Crystal, Symmetry, System, Method, Result
KLaPdO3, C2/m, -1.6% biaxial strain in the (010) plane, DFT-PBE, longest distance from Pd to its first shell of neighbours 2.066 Å; strain normal to the (010) plane 0.679 %
Fe2PtPd3Ni2, Pmm2, +0.8% biaxial strain in the (001) plane, DFT-PBEsol, longest distance from Pd to its first shell of neighbours 2.740 Å; strain normal to the (001) plane -0.953 %
Pt5Pd3Si8, Pm, at 1.5 GPa, DFT-PBEsol, longest distance from Pd to its first shell of neighbours 2.886 Å; change in volume -0.788 %
Co2Pt3PdSi3, Amm2, -, DFT-PBEsol, longest distance from Pd to its first shell of neighbours 2.372 Å
Co4Pd3Ni, Amm2, -3% biaxial strain in the (001) plane, DFT-PBEsol, longest distance from Pd to its first shell of neighbours 2.904 Å; strain normal to the (001) plane 3.416 %
PdAuSn6Bi2, P2, +2.4% biaxial strain in the (100) plane, DFT-PBEsol, longest distance from Pd to its first shell of neighbours 2.894 Å; strain normal to the (100) plane -2.448 %
Co2PtPd, Pmmm, -1.5% biaxial strain in the (001) plane, DFT-PBEsol, longest distance from Pd to its first shell of neighbours 2.669 Å; strain normal to the (001) plane 1.081 %
Pd3NiGe2Si2, Pm, +2% biaxial strain in the (001) plane, DFT-PBEsol, longest distance from Pd to its first shell of neighbours 2.961 Å; strain normal to the (001) plane -2.141 %
Pt3PdSi4, Pm, -1.6% biaxial strain in the (001) plane, DFT-PBE, longest distance from Pd to its first shell of neighbours 2.933 Å; strain normal to the (001) plane 1.589 %
CrPdOSe, Pm, +1.6% uniaxial strain along [001], DFT (LDA), longest distance from Pd to its first shell of neighbours 2.057 Å; mean transverse strain -0.811 %
PtPdGeSi, Pmn21, -, DFT-PBEsol, longest distance from Pd to its first shell of neighbours 3.069 Å
IrRhPd2, C2/m, -2% uniaxial strain along [001], DFT-PBEsol, longest distance from Pd to its first shell of neighbours 2.738 Å; mean transverse strain 0.645 %
PdPt3SiGe3, Pm, +0.8% biaxial strain in the (010) plane, DFT-PBEsol, longest distance from Pd to its first shell of neighbours 3.025 Å; strain normal to the (010) plane -0.971 %
MnCoPdNi, Pmm2, -2% biaxial strain in the (001) plane, DFT-PBE, longest distance from Pd to its first shell of neighbours 2.791 Å; strain normal to the (001) plane 1.789 %
PdNiSi2, Pmn21, +1% uniaxial strain along [001], DFT-PBEsol, longest distance from Pd to its first shell of neighbours 2.802 Å; mean transverse strain -0.365 %
PdNiZn2, Pmmm, -, DFT-PBE, longest distance from Pd to its first shell of neighbours 2.829 Å